First-principles data

At the r2SCAN level, Cr₄GaNiSe₈(111) surface (F4̄3m) (a half-occupied layer of Cr termination above Ga, from the bulk band edges) shows an ionization potential of 4.97 eV.

At the r2SCAN level, the (120) surface of Li2CdSiO4 (Pmn21) (ending in Li over CdO, O and LiO2, from the bulk band edges) shows an ionization potential of 6.04 eV.

At the r2SCAN level, the (001) surface of MoTe2O7 (P21/c) (ending in O over MoO2, from the bulk band edges) shows an ionization potential of 7.97 eV.

According to r2SCAN+rVV10, Bi₂GeS₄(100) surface (Pnma) (S termination above Ge, from the bulk band edges) has an ionization potential of 5.62 eV.

At the HSE06 level, Pt₃CoO₆(021) surface (Cmmm) (2 O termination above O, from the bulk band edges) shows an ionization potential of 5.93 eV.

According to r2SCAN, Li₄P₂O₈·4H₂O(001) surface (P2₁/c) (H (out of OH) termination above O (out of OH), O, H, H, H, O, PO, LiO, O, 2 Li, O, LiO, PO, O, H, H, H, O, OH, OH and O, from the bulk band edges) has an ionization potential of 6.75 eV.

At the HSE06 level, the (001) surface of Sm(NH2SO3)3·H2O (P-1) (ending in O (out of SO) over half a plane of O, H, S (out of SO) and N2HO, from the bulk band edges) (remark: 4f levels left out) shows an ionization potential of 9.48 eV.

According to HSE06, ordered Sr₀.₅Ca₁.₅Sn(011) surface (Pmc2₁) (SrSn termination above Ca, from the bulk band edges) has an ionization potential of 3.17 eV.

At the r2SCAN level, the (001) surface of Ba2MgSi2O7 (C2/c) (ending in Ba over O, from the bulk band edges) shows an ionization potential of 6.39 eV.

According to HSE06, C₁₂H₈Hg₂I₄N₆(111̄) surface (P1̄) (I (out of HgNI) termination above Hg (out of HgNI), I, H (out of CH₃), CH₂ (out of CH₃) and 2 C, from the bulk band edges) has an ionization potential of 6.41 eV.

According to r2SCAN+rVV10, stannite-type CdCu₂SiTe₄(110) surface (CdSiTe₂ termination above Te, from the bulk band edges) has an ionization potential of 5.00 eV.

At the HSE06 level, SrLaO₄(110) surface (Cm) (Sr termination above O, from the bulk band edges) shows an ionization potential of 3.89 eV.

According to r2SCAN, SrSiAs₂O₈(112̄) surface (C2/m) (O termination above O, from the bulk band edges) has an ionization potential of 8.20 eV.

At the r2SCAN level, Ca₅Ge₃O₁₁(001) surface (P1̄) (a half-occupied layer of Ca termination above O, from the bulk band edges) shows an ionization potential of 4.03 eV.

At the r2SCAN level, ordered Mg₀.₅Zn₀.₅SiAs₂(001) surface (I4̄) (a half-occupied layer of MgSi termination above 2 As, from the bulk band edges) shows an ionization potential of 4.52 eV.

According to r2SCAN, AlZn₂CuS₄(110) surface (I4̄2m) (Zn₂S₂ termination above CuAlS₂, from the bulk band edges) has an ionization potential of 5.72 eV.

At the r2SCAN level, K2NiF4-type barium orthostannate(001) surface (O termination above Ba, from the bulk band edges) shows an ionization potential of 4.03 eV.

According to HSE06, In₄GeSb₂Te(001) surface (I4̄2m) (a half-occupied layer of Sb termination above 2 In, from the bulk band edges) has an ionization potential of 4.94 eV.

According to HSE06, the (110) surface of Mg2C3 (Pnnm) (ending in Mg over C, from the bulk band edges) has an ionization potential of 3.68 eV.

At the HSE06 level, C₁₈H₁₂CuKN₂O₂(010) surface (P1̄) (H termination above H (out of CH), a half-occupied layer of H, C, a half-occupied layer of C, C (out of C₂H), a half-occupied layer of C, a half-occupied layer of C, H, CH (out of C₂H), a half-occupied layer of C, H, N, a half-occupied layer of H, C (out of CH), H, 2 C, C and H, from the bulk band edges) shows an ionization potential of 4.17 eV.

At the HSE06 level, RbSbO₂(010) surface (C2/c) (Rb termination above Sb, from the bulk band edges) shows an ionization potential of 4.27 eV.

At the r2SCAN level, ZrGe₂O₆(111̄) surface (C2/c) (O termination above Ge, from the bulk band edges) shows an ionization potential of 8.57 eV.

At the HSE06 level, NiMg₇O₈(001) surface (P4/mmm) (MgNiO₂ termination above Mg₂O₂, from the bulk band edges) shows an ionization potential of 5.98 eV.

At the HSE06 level, the (110) facet of silicon dioxide (SiO₂) (Cc) (O termination above Si, from the bulk band edges) shows an ionization potential of 10.70 eV. When SiO2 (amorphous) is measured, the ionisation energy is 9.4 eV.